CF$_7$N in R3m by rev-vdW-DF2 → formation energy per atom -1.29 eV per atom
LaRhSi3 in I4mm by r²SCAN → formation energy per atom -0.86 eV per atom